Computed values

When RhRbTe2 (space group R-3m) is calculated with a learned potential, the height above the crystal of the lowest other structure that a search finds, as a learned potential, and not DFT, relaxes both is -6 meV per atom.
When Bi2Mg (space group Cmcm) is calculated with a learned potential, the height above the crystal of the lowest other structure that a search finds, as a learned potential, and not DFT, relaxes both is -54 meV per atom.